First-principles data

Ga₂AlSbSe₃ (Cm, monoclinic) by SCAN+rVV10 (remark: doubtful: it includes the strain energy of another functional's geometry) -> E_f -0.53 eV atom⁻¹